First-principles data

Q: What does LDA give for trigonal Cd2MnI6 in P-31m?
A: The maximum local spin moment is 4.689 μB.

Task: estimate the r2SCAN result for tetragonal TiNiPt5 in P4/mmm.
Answer: volume per atom 15.5 Å3/atom

Task: estimate the MACE-MPA-0 (machine-learned potential) result for tetragonal Cr4Zn in I4/m.
Answer: lowest optical-branch frequency at the BZ center (negative for an imaginary mode) 112.2 cm-1

Q: What does rVV10 give for trigonal TiMo3S6Te2 in P3m1 (+1.5% isotropic strain within the (0001) plane)?
A: The lowest optical-branch frequency at the BZ center (negative for an imaginary mode) is 15.31 cm-1.

Q: What does HISS give for monoclinic PbGe2Si5 in Cm?
A: The calculated lowest direct bandgap is 1.081 eV.

Q: What does rSCAN give for cubic Ti3Rh in Pm-3m?
A: The volume per atom is 15.9 Å3/atom.

Q: What does r2SCAN give for Ba3BiO in Pm-3m?
A: The density of states N(E) averaged over approximately EF ± 0.2 eV is 0.522 states/eV per atom, the shear modulus (VRH average) is 23.22 GPa, the Hill-averaged Young's modulus is 58.54 GPa, the elastic constant C11 is 72.64 GPa, the elastic constant C12 is 24.86 GPa and the elastic constant C44 is 22.78 GPa.

Task: estimate the r2SCAN result for cubic TaRhPtCu in F-43m.
Answer: E_form -0.46 eV per atom